## La₂SrTe₂F₄ [I4/mmm]
r2SCAN results
incompressibility: 71 GPa

## ZnHgCaSi₂ [I-4m2]
r2SCAN results
heat of formation: -0.19 eV/atom